Calculated properties

Task: estimate the DFT-PBEsol result for the (010) face of Ga3P2As (Cm, No. 8) (17.5 Å thick).
Answer: electron affinity 4.23 eV